First-principles data

When the CF$_3$C(O)$_2$CC(CF$_3$)O/Rh(100) adsorption system is calculated with RPBE//rev-vdW-DF2 (remark: the same calculation in rev-vdW-DF2 missed its lab check), the ΔE$_f$ [H$_2$O(g)/CH$_4$(g)/HF(g)/H$_2$(g) reference] is 13.00 eV.
We ran r2SCAN+rVV10//rev-vdW-DF2 on HCOO on Ir(111) with 7.8 preadsorbed CO per nm² (1.03 nm² cell) (remark: the same calculation in rev-vdW-DF2 missed its lab check on clean surfaces) and found that its ΔE$_{form}$ with H$_2$O, CH$_4$ and H$_2$ gases as the energy reference is 1.28 eV and its adsorption energy penalty vs. the clean surface (positive = weaker binding) is 0.15 eV.